| formula | case | theory | remark | Ir 4f7/2 binding energy (referenced to the Fermi level, calibrated to one measured line) [eV] | Ir 4f7/2 CLS relative to the substrate component [eV] | Ir 4f7/2 CLS in the initial-state approximation, relative to the substrate peak [eV] | Ir 4f7/2 core-level shift from the substrate line (final-state part only) [eV] |
|---|---|---|---|---|---|---|---|
| clean Ir(111) | surface Ir atom (bonded to 9 Ir, and to Ta of the adsorbate; 0.1 Å above the adsorbate-free surface's top heavy atom; one of 2 alike) beside the adsorbed product of the step Ta(NMe2)5 → Ta(NMe2)4* + NMe2*, surface coverage 0.98 nm⁻² | r2SCAN ΔSCF on r2SCAN+rVV10 geometries | its lab check passed, but had no case like this; the product may have lower forms | 60.28 | -0.53 | -0.64 | 0.11 |